DFT results

[SevenNet-l3i5+D3(BJ) (machine-learned potential)] NaBeSb (space group P63/mmc, no. 194), (11-20) surface, 4.1 Å thick film: surface energy = 0.87 J/m2
[PET-OMat-S (machine-learned potential)] V5Al2 (space group C2/m, no. 12), (001) surface, 13.2 Å thick film: surface energy = 2.36 J/m2
[MS1] FrCdI3 (space group C2/m, no. 12), (110) surface, 17.4 Å thick film (remark: doubtful: it includes the strain energy of another functional's geometry): surface energy = 0.07 J/m2
[vdW-DF-cx] orthorhombic NiSe2, (001) surface, 9.1 Å thick film (remark: doubtful: it includes the strain energy of another functional's geometry): surface energy = 0.78 J/m2
[r2SCAN+rVV10] NaCrSe2 (space group R3m), (11-20) surface, 5.6 Å film (remark: doubtful: it includes the strain energy of another functional's geometry): surface energy = 0.90 J/m2
[DFT-LDA] MgYAu2 (space group P4/mmm, no. 123), (110) surface, 9.6 Å thick film (remark: doubtful: it includes the strain energy of another functional's geometry): surface energy = 1.05 J/m2
[vdW-DF2] TiTaW2 (space group Imm2), (010) surface, 9.0 Å film: surface energy = 2.22 J/m2
[SevenNet-l3i5 (machine-learned potential)] Ba4LaO5 (space group I4, no. 79), (100) surface, 4.3 Å thick film (remark: doubtful): surface energy = 0.39 J/m2